{"formula": "cubic perovskite SrTaO3", "sg": "Pm-3m", "xc": "PBEsol, harmonic", "lowest Γ-point optical phonon frequency (PBEsol, negative if imaginary) [cm^-1]": 84, "highest Γ-point phonon frequency without LO-TO splitting (PBEsol) [cm^-1]": 639, "lowest cell-doubling zone-boundary phonon frequency from PBEsol (imaginary frequencies given as negative) [cm^-1]": -83, "most negative imaginary-mode wavenumber calculated with the PBEsol functional (0 if none) [cm^-1]": -83, "PBEsol highest phonon frequency ω_max [cm^-1]": 795}
{"formula": "cubic Ba2LaAsO6", "sg": "Fm-3m", "xc": "PBEsol, harmonic", "lowest Γ-point optical phonon frequency (PBEsol, negative if imaginary) [cm^-1]": 33, "highest Γ-point phonon frequency without LO-TO splitting (PBEsol) [cm^-1]": 725, "lowest cell-doubling zone-boundary phonon frequency from PBEsol (imaginary frequencies given as negative) [cm^-1]": 66, "most negative imaginary-mode wavenumber calculated with the PBEsol functional (0 if none) [cm^-1]": 0, "PBEsol highest phonon frequency ω_max [cm^-1]": 725, "average phonon wavenumber in GGA-PBEsol [cm^-1]": 290}